Ga₂In₄SbP₅ [C2] by HSE06 (remark: doubtful: it includes the strain energy of another functional's geometry) → enthalpy of mixing ΔH_mix from the P-4m2 end members In₂GaP₃ and In₂GaSb₃ 31.93 meV atom⁻¹